First-principles data

Calculations on PtNi<sub>3</sub>Cu<sub>2</sub> (P-3m1, no. 164) with EAM (force field) yield an elastic constant C<sub>44</sub> of 61.02 GPa, a ν<sub>H</sub> of 0.330, a polycrystalline longitudinal elastic wave velocity v<sub>l</sub> of 4.797 km/s, a speed of sound (shear waves, polycrystal) of 2.416 km/s and a θ<sub>D</sub>^el of 358.4 K. With SevenNet-0 (machine-learned potential), we obtain for Fe<sub>2</sub>Te<sub>3</sub> (R-3, no. 148) an elastic constant C<sub>44</sub> of 36.53 GPa, a ν<sub>H</sub> of 0.338, a polycrystalline longitudinal elastic wave velocity v<sub>l</sub> of 3.821 km/s, a speed of sound (shear waves, polycrystal) of 1.890 km/s and a θ<sub>D</sub>^el of 229.8 K. Calculations on Cd4ZnS5 (I-4m2) with PET-MAD-S 1.6+D3(BJ) (machine-learned potential) yield an elastic constant C<sub>44</sub> of 25.49 GPa, a ν<sub>H</sub> of 0.375, a polycrystalline longitudinal elastic wave velocity v<sub>l</sub> of 4.319 km/s, a speed of sound (shear waves, polycrystal) of 1.931 km/s and a θ<sub>D</sub>^el of 225.7 K. Calculations on Rh<sub>5</sub>Pd<sub>4</sub> (I4/mmm, no. 139) with MACE-MPA-0 (machine-learned potential) yield an elastic constant C<sub>44</sub> of 126.1 GPa, a ν<sub>H</sub> of 0.308, a polycrystalline longitudinal elastic wave velocity v<sub>l</sub> of 5.216 km/s, a speed of sound (shear waves, polycrystal) of 2.746 km/s and a θ<sub>D</sub>^el of 373.6 K. Calculations on TiMnIrPd (P4<sub>2</sub>/mmc, no. 131) with PET-OMat-S (machine-learned potential) yield an elastic constant C<sub>44</sub> of 106.0 GPa, a ν<sub>H</sub> of 0.272, a polycrystalline longitudinal elastic wave velocity v<sub>l</sub> of 4.751 km/s, a speed of sound (shear waves, polycrystal) of 2.658 km/s and a θ<sub>D</sub>^el of 361.5 K. Calculations on Ba3GaO4F (I4/mcm) with SevenNet-l3i5 (machine-learned potential) yield an elastic constant C<sub>44</sub> of 38.99 GPa, a ν<sub>H</sub> of 0.296, a polycrystalline longitudinal elastic wave velocity v<sub>l</sub> of 4.533 km/s, a speed of sound (shear waves, polycrystal) of 2.439 km/s and a θ<sub>D</sub>^el of 310.6 K. With MACE-MPA-0 (machine-learned potential), we obtain for HfZrAg (I4mm, no. 107) an elastic constant C<sub>44</sub> of 64.93 GPa, a ν<sub>H</sub> of 0.329, a polycrystalline longitudinal elastic wave velocity v<sub>l</sub> of 4.015 km/s, a speed of sound (shear waves, polycrystal) of 2.025 km/s and a θ<sub>D</sub>^el of 244.8 K. With PET-MAD-S 1.6 (machine-learned potential), we obtain for Fr<sub>3</sub>RbNa<sub>2</sub>BiAs (P3m1, no. 156) an elastic constant C<sub>44</sub> of 7.69 GPa, a ν<sub>H</sub> of 0.215, a polycrystalline longitudinal elastic wave velocity v<sub>l</sub> of 2.049 km/s, a speed of sound (shear waves, polycrystal) of 1.234 km/s and a θ<sub>D</sub>^el of 113.6 K.